Simulation summary

GGA-PBEsol gives Au5Zn4Si (gold zinc silicide) in P4/mmm, tetragonal a heat of formation of -0.13 eV atom⁻¹.

PBEsol+DMFT gives FeGa4Al in I4/mcm (+2% uniaxial strain along [110]) a largest paramagnetic-state d-shell local moment at long times of 0.507 μ_B, a max. instantaneous d moment of 1.729 μ_B and a mass enhancement m*/m of 1.422.

GFN1-xTB (tight binding) gives Al4BPAs4 in Imm2, orthorhombic (remark: without LO-TO splitting) a highest-frequency Γ mode without LO–TO splitting of 559 cm⁻¹.

HISS gives the Ni-Ag-Cu compound Ni4AgCu in Amm2, orthorhombic a density of electronic states g(E) within roughly 0.2 eV on either side of the Fermi level of 0.258 states/eV per atom, a near-EF spin polarization of -5.17 % and a largest on-site spin moment of 0.982 μ_B.

HLE16 gives NaInP (sodium indium phosphide) in P-1, triclinic a CBM effective mass of 0.24 m_e.

r2SCAN+rVV10 predicts that C22H14N2 in P2_1/c, monoclinic (at a pressure of 2 GPa) has a calculated smallest valence-to-conduction band gap at the same k-point of 2.140 eV.

OFR2 predicts that TiHf2VO8 (titanium hafnium vanadium oxide) in C222, orthorhombic ((100) plane strained biaxially by +2%, remaining dimensions unchanged) has a net magnetization of 0.08 Bohr magnetons per atom.

HISS gives Pt4NiAl2Si3 (platinum nickel aluminum silicide) in Amm2, orthorhombic (remark: doubtful) a density of electronic states g(E) within roughly 0.2 eV on either side of the Fermi level of 0.220 states/eV per atom.